Ge diffusion within the Σ5 symmetric tilt grain boundary with (310) boundary plane and [001] tilt axis in fcc Au
functional: RPBE
remark: the same calculation in r2SCAN missed its lab check
relative energy of the substitutional Ge–vacancy pair on Au sites, referenced to the most stable Ge state there: 0.08 eV
energy penalty for Ge as an interstitial or interstitialcy relative to its most stable state there: 0.14 eV